crystal, symmetry, case, functional, remark, surface formation energy [J/m2]
Mg2LaZn2, I4/mmm, "(100) surface, 6.5 Å film", PET-OMat-S (machine-learned potential), -, 0.80
Ti2Al(010), Pnma, film thickness 9.0 Å, DFT-LDA, doubtful: it includes the strain energy of another functional's geometry, 2.27
SrCa2Ga2(100), P4/mbm, film thickness 12.3 Å, BLYP, doubtful: it includes the strain energy of another functional's geometry, 0.60
V3W2Mo3(100), Immm, film thickness 4.6 Å, r2SCAN+SOC, -, 3.58
LaRhNiP2, P4/nmm, "(100) surface, 6.1 Å film", r2SCAN meta-GGA, -, 1.18
Fe2Co3Pt4, C2/m, "(001) surface, 15.0 Å film", CHGNet 0.3.0 (machine-learned potential), -, 1.27
MgYHgTl(110), F-43m, film thickness 12.7 Å, r2SCAN meta-GGA, doubtful: it includes the strain energy of another functional's geometry, 0.71
Sc4Au3In, R-3m, "(11-20) surface, 12.0 Å film", PET-MAD-S 1.6 (machine-learned potential), -, 1.21
Gd2CoAl4Ge2(100), I4/mmm, film thickness 6.2 Å, DFT (PBEsol), -, 1.54
FeCo4Ni3(11-20), R3m, film thickness 4.9 Å, MEAM (force field), -, 2.06
Pb4S3Se(100), Pmmn, film thickness 8.4 Å, DFT (PBEsol), -, 0.34
PdIn(001), P2_13, film thickness 7.8 Å, CHGNet 0.3.0 (machine-learned potential), -, 0.31
MgGaAs(100), C2, film thickness 3.7 Å, MACE-MPA-0 (machine-learned potential), doubtful, 0.37
MoCo5(10-10), P-62m, film thickness 15.1 Å, MACE-MPA-0 (machine-learned potential), -, 2.87
NiAgSe3(010), C2/m, film thickness 17.3 Å, r2SCAN meta-GGA, -, 0.79
Sr2Mg6Sn3(10-10), P-62m, film thickness 7.5 Å, PET-MAD-S 1.6 (machine-learned potential), -, 0.64